Calculated properties

When C on Si's site (charge 0; 5.8 Å into the 4H-SiC from the interface at the Si face (0001) of 4H-SiC; nearest its centre are C at 0.0 Å, C at 1.6 Å and C at 1.6 Å) in a stack of nitrided 4H-SiC/SiO$_{2}$ stack with (0001) and (000-1) interfaces is calculated with PBEsol on HSE06 geometries (remark: atoms' shifts narrowly missed their lab check; one small model of the interface), the initial-state C 1s binding-energy shift caused by the defect (mean over 3 atoms 1.6 Å from the defect's centre) is 0.72 eV, the initial-state C 1s binding-energy shift caused by the defect (one atom 1.7 Å from the defect's centre) is 0.74 eV, the initial-state Si 2p binding-energy shift caused by the defect (one atom 2.8 Å from the defect's centre) is -0.06 eV, the initial-state Si 2p binding-energy shift caused by the defect (mean over 6 atoms 3.0 Å from the defect's centre, the lower in value of 2 sorts there) is 0.01 eV, the initial-state Si 2p binding-energy shift caused by the defect (mean over 2 atoms 3.0 Å from the defect's centre, the higher in value of 2 sorts there) is 0.07 eV and the initial-state Si 2p binding-energy shift caused by the defect (mean over 3 atoms 3.1 Å from the defect's centre) is 0.05 eV.